DFT results

formula & symmetry & system & theory & result \\
\hline
ZrN & Fm-3m & Cd migration by the vacancy mechanism, on Zr's site, paired with a vacancy of Zr & r2SCAN & net Bader charge of the Cd atom in the transition state 0.93 e; transition-state cadmium magnetic moment 0 Bohr magnetons; relaxation volume at the saddle point 6.5 Å3; minimum Cd-N distance at the transition state 2.20 Å; minimum Cd-Zr distance at the transition state 2.68 Å \\
gallium nitride (GaN) & - & cadmium dopant on a gallium site complexed with interstitial beryllium, charge +1, atom: Cd with 4 N at 2.17 to 2.30 Å, part of the defect & r2SCAN & ground-state partial charge on cadmium from Bader analysis 1.01 e \\
TiTaN$_{2}$ & I4$_{1}$/amd, tetragonal & cadmium interstitial migration, alloy with an ordered atomic arrangement & r2SCAN & net Bader charge of the Cd atom in the transition state 0.72 e; transition-state cadmium magnetic moment 0 Bohr magnetons; relaxation volume at the saddle point 29.2 Å3; minimum Cd-N distance at the transition state 1.98 Å; minimum Cd-Ti distance at the transition state 2.33 Å \\
single Cd atom on freestanding GaS monolayer with one S vacancy in the top S layer & - & adatom site after deposition from below & r2SCAN+rVV10 & q$_{Bader}$(Cd) 0.04 e; Hirshfeld magnetic moment of Cd 0.00 Bohr magnetons; M$_{tot}$ 0.0 Bohr magnetons; d$_{min}$(Cd–S) 3.75 Å \\
TaN & P-6m2 & Cd migration by the vacancy mechanism, on Ta's site, paired with a vacancy of Ta & r2SCAN & net atomic charge of Cd from Bader analysis, lowest-energy state 0.87 e; magnetic moment of Cd in the lowest-energy state 0.05 Bohr magnetons; defect-induced volume change upon relaxation, lowest-energy state -0.8 Å3; minimum Cd-N distance in the ground state 2.30 Å; minimum Cd-Ta distance in the ground state 2.81 Å \\
Ta & Im-3m & Cd on Ta's site & r2SCAN & Cd Bader charge -0.73 e; local magnetic moment on Cd 0 Bohr magnetons; defect relaxation volume 1.6 Å3; d$_{min}$(Cd-Ta) 2.94 Å \\
one Cd atom on free-standing monolayer 1T-PtS2 with one S vacancy in the upper face & - & where it lands from above & r2SCAN+rVV10 & q$_{Bader}$(Cd) 0.72 e; Hirshfeld magnetic moment of Cd 0.06 Bohr magnetons; M$_{tot}$ 2 Bohr magnetons; d$_{min}$(Cd–Pt) 2.67 Å \\
zinc-blende CdTe & F-43m & vacancy of Te next to a vacancy of Te, charge 0, atom: Cd with 1 Cd at 2.75 Å and 2 Te at 2.99 Å, part of the defect & r2SCAN & ground-state partial charge on cadmium from Bader analysis 0.27 e; Δq$_{Bader}$(Cd) relative to the pristine bulk -0.33 e \\